DFT results

Sr₃Ta₄O₁₂ (No. 204) | r2SCAN | reflection dip wavelength λ_dip: 570 nm | reflectance at the dip minimum: 0.0 %
ordered Ga₀.₂Al₀.₈P (No. 44), Gd_Ga, under the most favorable growth conditions for the defect | r2SCAN with HSE06 band edges | formation energy in the 0 charge state with the Fermi level at the valence band maximum: 2.31 eV